{"compound": "AlGa2PAs2 (010)", "space_group": "No. 44", "system": "11.9 Å film", "method": "PBEsol+D3", "EA [eV]": 4.29}
{"compound": "SnSiGeC", "space_group": "No. 25", "method": "LDA", "DOS near E_F (about ±0.4 eV) [states/eV per atom]": 0.310}
{"compound": "Mg2PCl", "space_group": "No. 187", "method": "GGA-PBEsol", "enthalpy of formation [eV atom⁻¹]": -0.95}
{"compound": "NbSiC2 (11-20)", "space_group": "No. 186", "system": "4.8 Å film", "method": "PET-MAD-S 1.6 (machine-learned potential)", "surface formation energy [J m-2]": 1.97}
{"compound": "B2 RhMn (110)", "system": "10.6 Å film", "method": "SevenNet-0 (machine-learned potential)", "surface formation energy [J m-2]": 1.53}
{"compound": "SnGeO4", "space_group": "P21/c", "system": "(010) surface, 9.8 Å film", "method": "MACE-MPA-0 (machine-learned potential)", "surface formation energy [J m-2]": 1.06}
{"compound": "trinickel tetrasulfide", "space_group": "No. 141", "system": "neutral antisite S on the Ni sublattice (4-fold site), 28-atom cell", "method": "r²SCAN", "DOS near E_F (about ±0.4 eV) [states/eV per atom]": 0.480}
{"compound": "VIr3", "space_group": "I4/mmm", "system": "neutral V-on-Ir antisite (site 1 of 2), 32-atom cell, Ir-rich", "method": "GGA-PBEsol", "formation energy E_f [eV]": 1.37}
{"compound": "PdIrCo3", "space_group": "P2/m", "method": "GGA-PBE", "magnetization M [μ_B/atom]": 1.21}
{"compound": "NiCoSi2", "space_group": "No. 26", "system": "Sn substituting for Si (next to 4 Co, 2 Ni and 2 Si), 1 in 16", "method": "r2SCAN+rVV10", "remark": "doubtful: it includes the strain energy of another functional's geometry", "substitutional energy [eV]": 1.54}
{"compound": "wurtzite AlN", "space_group": "P63mc", "system": "(11-20) surface, 9.4 Å film", "method": "PBE+D3", "ionisation energy [eV]": 5.83, "measured": "AlN (P63mc): ionisation energy = 9.5 eV (air-exposed epitaxial film, unchanged after sputter and anneal, synchrotron ARUPS)"}
{"compound": "Al12Mo2WTi", "space_group": "No. 2", "method": "EAM (force field)", "remark": "doubtful: the cell and its end members may not have kept one structure", "excess enthalpy over a mechanical mixture of C2/m TiMoAl6 and C2/m WMoAl6 [meV/atom]": -5.824}
{"compound": "ZrHfB4", "space_group": "No. 71", "method": "GGA-PBEsol", "remark": "doubtful: it includes the strain energy of another functional's geometry", "excess enthalpy over a mechanical mixture of P6/mmm HfB2 and P6/mmm ZrB2 [meV/atom]": -0.165}
{"compound": "NbTaSc2O8", "space_group": "No. 71", "method": "MACE-MPA-0+D3(BJ) (machine-learned potential)", "enthalpy of formation [eV atom⁻¹]": -3.27}
{"compound": "Mg2Zr3O8", "space_group": "P63mc", "system": "neutral Zr-on-Mg antisite (4-fold site), 26-atom cell", "method": "r²SCAN", "average outward movement of the atoms coordinating the defect site [Å]": -0.021, "largest displacement of a host atom [Å]": 0.363}
{"compound": "zinc-blende tin monocarbide", "space_group": "No. 216", "method": "LDA", "volume per atom [A^3/atom]": 15.6}